At the r2SCAN meta-GGA level, TaReO2(PO4)2 in P-1 shows a bulk modulus K of 88 GPa. According to DFT (PBE), ordered Na0.8Li0.2F in C2/m has an E_f of -2.73 eV atom⁻¹. According to DFT (PBE), PbSeO3 in Pnma has a calculated direct gap Eg^dir of 3.14 eV. Measurements on PbSeO3 (P21/m) find a band gap of 3.17 eV. According to r2SCAN+rVV10, Hg3TaF6 (mercury tantalum fluoride) in P-31m has a density ρ of 9.08 g/cm3, an E_hull (compound itself excluded from the hull) of -12 meV per atom, a cohesive energy (E_coh) of 4.02 eV atom⁻¹ and a density of states at the Fermi level of 0.08 per eV per atom. At the r2SCAN+U level, CsCoI3 (cesium cobalt iodide) in Pm-3m (remark: the magnetic order is undecided) shows a magnetization M of 0.00 μB/atom. According to r2SCAN meta-GGA, BiPO4 in I41/a has a magnetization M of 0.00 μB/atom. At the r2SCAN meta-GGA level, YbPt in Pm-3m shows a magnetization M of 0.19 μB/atom. According to r2SCAN meta-GGA, intermetallic ZrPtZn in P63/mmc has an average volume per atom of 16.7 Å3/atom. According to r2SCAN+rVV10, As8S14 in P-1 has a density ρ of 3.24 g/cm3, an E_hull (compound itself excluded from the hull) of 87 meV per atom and a cohesive energy (E_coh) of 3.14 eV atom⁻¹. At the r2SCAN meta-GGA level, AlCr3S6 in Pna21 shows an E_f of -1.02 eV atom⁻¹. At the HSE06 hybrid DFT level, KLiF2 in I41/amd shows a magnetization M of 0.00 μB/atom. At the HSE06 hybrid DFT level, Si2O3ClF in P3 shows a calculated bandgap energy of 7.52 eV.